At the vdW-DF3-opt1 level, 4Hb-tantalum disulphide [P63/mmc] shows an electronic density of states near the Fermi level (within about 0.4 eV) of 0.521 states/eV per atom.